Computed values

* monoclinic ScGe₂SbS₅ (Cm): r2SCAN conduction-band effective mass 0.38 m₀
* tetragonal PbFeMn₂ (P4/mmm): BEEF-vdW calculated bandgap 0.00 eV
* CuPt-ordered Ga₀.₅Al₀.₅As: HSE06 calculated bandgap 1.75 eV
* tetragonal scandium tantalate (I4₁/amd): r2SCAN0 calculated E_g^dir 6.741 eV
* trigonal ordered ZrSSe₀.₅Te₀.₅ (P3m1): HSE06 (remark: doubtful: it includes the strain energy of another functional's geometry) heat of formation -1.52 eV atom⁻¹
* Ti3C2 (R-3m): LDA (VWN) DOS near E_F (about ±0.2 eV) 0.512 states/eV per atom
* tetragonal TiCo₂Si₂ (I4/mmm): PET-OMat-S (machine-learned potential) heat of formation -0.61 eV atom⁻¹
* FeB-type titanium monosilicide, biaxially strained by +0.5% in the (001) plane: HSE06 DOS near E_F (about ±0.2 eV) 0.180 states/eV per atom
* tetragonal ScYGe (P4/nmm): PBEsol bulk resistivity × MFP, basal plane 19.57 10⁻¹⁶ Ω m², bulk resistivity × MFP, c direction 22.79 10⁻¹⁶ Ω m², isotropic Poisson ratio (VRH) 0.229, polycrystalline longitudinal sound velocity 5.385 km/s, transverse sound velocity v_t of the polycrystalline aggregate 3.194 km/s, elastic Debye temperature θ_D 373.4 K
* Sn3SiGe4 (Amm2): r2SCAN (remark: metallic, and in good metals electrons carry most of the heat; the lattice part leaves out scattering by electrons, so may be too high) lowest ω_opt(Γ) (< 0 if imaginary) 45.36 cm^-1, average lattice thermal conductivity at 300 K 20.51 W m⁻¹ K⁻¹, isotropic average of the lattice thermal conductivity tensor at 300 K in the absence of isotopic disorder 22.18 W m⁻¹ K⁻¹
* CoMn (Pm-3m): r2SCAN+SOC net magnetization 2.04 μ_B/atom
* rhombohedral GaSc₃YN₅ (R3m): LDA calculated bandgap 0.25 eV